Calculated properties

Q: What does r2SCAN meta-GGA give for AgAuTeS3 [P21/m]?
A: The electrons per atom (filled shells, Ag 4d) is 9.8, the band centre from the Fermi level (filled shells, Ag 4d) is -3.91 eV, the electrons per atom (filled shells, Au 5d) is 9.2, the band centre from the Fermi level (filled shells, Au 5d) is -5.18 eV, the electrons per atom (filled shells, Te 5s) is 1.9 and the band centre from the Fermi level (filled shells, Te 5s) is -11.80 eV.